Calculations on the Zr(10-11) (P6_3/mmc)/YInO3(10-10) (P6_3cm) interface with r2SCAN+rVV10 yield a minimum atom–atom distance between film and substrate of 2.02 angstrom and an interface dipole barrier of 0.808 eV.

With r2SCAN+rVV10, we obtain for Sb(0001)/LaOBr(001) (remark: this method failed a lab check: a work of adhesion's change between two substrates) an interfacial cleavage energy of 0.190 J/m^2, an adhesion work (no more than twice the surface energy of the metal) of 0.186 J/m^2 and an equilibrium contact angle of 112 degrees.

Calculations on the KI(100) (Fm-3m)/CaZn2As2(0001) (P-3m1) heterojunction with r2SCAN+rVV10 with HSE06 band edges yield a valence band offset of the film with respect to the substrate of -2.35 eV and a conduction band offset of the film with respect to the substrate of 1.15 eV.

With r2SCAN+rVV10, we obtain for the Si3Ge(210) (P-4m2) [diamond structure (310)]/MgB4(001) (Pnma) interface a work of separation (WoS) of 2.34 J/m^2, a minimum atom–atom distance between film and substrate of 1.99 angstrom and an interface dipole barrier of 0.548 eV.

Calculations on Ag(111) on TiC(110) (rock salt structure) with r2SCAN+rVV10 yield an equilibrium interfacial distance d0 of 2.12 angstrom.

With r2SCAN+rVV10, we obtain for the HoHg(111) (Pm-3m)/Mg(0001) (P6_3/mmc) interface a work of separation (WoS) of 1.64 J/m^2, a minimum atom–atom distance between film and substrate of 2.68 angstrom and a contact potential difference V_CPD of 0.0811 eV.

Calculations on RuAl(110)/CaF2(110) with r2SCAN+rVV10 yield an equilibrium interfacial distance d0 of 2.10 angstrom.

With r2SCAN+rVV10, we obtain for the Al(110) (Fm-3m)/Au2O3(110) (Fdd2) interface (remark: this method failed a lab check: work of separation) a work of separation (WoS) of 6.29 J/m^2.

With HSE06 with spin–orbit coupling, we obtain for AlAs0.875Sb0.125/AlAs on GaAs(110) a conduction band offset of the second layer with respect to the first layer of 0.0547 eV, a valence band offset of the first layer with respect to the second layer of 0.315 eV, a theoretical band gap Eg of the first layer of 1.60 eV and a theoretical band gap Eg of the second layer of 1.97 eV.

With r2SCAN+rVV10, we obtain for Fm-3m Pd(100) on I4/mmm Ba2SnO4(001) (remark: this method failed a lab check: work of separation) a work of separation (WoS) of 1.08 J/m^2.

Calculations on the Ti3O(0001) (P-31c)/MoSe2(0001) (P6_3/mmc) interface with r2SCAN+rVV10 yield a minimum atom–atom distance between film and substrate of 2.52 angstrom and an interface dipole barrier of 0.201 eV.

With r2SCAN+rVV10, we obtain for R-3m RbTbSe2(10-14) on P63/mmc MnTe(10-12) a work of separation (WoS) of 0.691 J/m^2, a minimum atom–atom distance between film and substrate of 2.66 angstrom and an interface dipole barrier of -1.21 eV.

With r2SCAN, we obtain for BaS3 [P-421m] a formation energy per atom of -1.28 eV atom⁻¹.

With r2SCAN+rVV10 with HSE06 band edges, we obtain for the ZrO2(111) (Fm-3m)/ZnO(0001)B (P6_3mc) heterojunction, fit 3 a valence band offset of the film with respect to the substrate of 0.255 eV and a conduction band offset of the film with respect to the substrate of 2.73 eV.

With r2SCAN+rVV10, we obtain for the Ag(111) (Fm-3m)/CsN3(100) (I4/mcm) interface (remark: this method failed a lab check: work of separation) a work of separation (WoS) of 0.400 J/m^2.

With r2SCAN+rVV10 with HSE06 band edges, we obtain for the Cu2HgSiTe4(110) (I-42m)/BaSiO3(001) (P2_12_12_1) heterojunction a valence band offset of the film with respect to the substrate of 2.70 eV and a conduction band offset of the film with respect to the substrate of -3.07 eV.

Calculations on the AlAs0.875Sb0.125/AlAs interface, (110) orientation, at the in-plane lattice constant of AlAs0.875Sb0.125 with HSE06 with spin–orbit coupling yield a conduction band offset of the second layer with respect to the first layer of 0.00151 eV, a valence band offset of the first layer with respect to the second layer of 0.202 eV, a theoretical band gap Eg of the first layer of 1.75 eV and a theoretical band gap Eg of the second layer of 1.95 eV.

With r2SCAN+rVV10, we obtain for the Al(100) (Fm-3m)/CsPbCl3(100) (Pm-3m) interface (remark: this method failed a lab check: work of separation) a work of separation (WoS) of 0.348 J/m^2.

Calculations on HfSe2/WSe2 bilayer with r2SCAN+rVV10 with HSE06 band edges (remark: this method failed a lab check: barrier for holes) yield a valence band offset of the bottom layer with respect to the top layer of 0.630 eV.

Calculations on the Si(111) (Fd-3m)/NaNO3(0001) (R-3c) interface with r2SCAN+rVV10 yield a minimum atom–atom distance between film and substrate of 1.60 angstrom.

Calculations on Cmcm ScSi(111) on Im-3m W(100), fit 3 with r2SCAN+rVV10 yield a work of separation (WoS) of 4.11 J/m^2, a minimum atom–atom distance between film and substrate of 2.36 angstrom and a contact potential difference V_CPD of -0.244 eV.

With r2SCAN+rVV10, we obtain for the LuS(100) (Fm-3m)/Zr5Si3(10-10) (P6_3/mcm) interface a work of separation (WoS) of 2.38 J/m^2, a minimum atom–atom distance between film and substrate of 2.58 angstrom and a contact potential difference V_CPD of -1.24 eV.

Calculations on CrTiN2 [R-3m] with r2SCAN yield an average volume per atom of 9.2 Å³/atom.

Calculations on the CaSnF6(01-12) (R-3)/MoSe2(0001) (P6_3/mmc) heterojunction with r2SCAN+rVV10 with HSE06 band edges yield a valence band offset of the film with respect to the substrate of -5.55 eV and a conduction band offset of the film with respect to the substrate of 1.01 eV.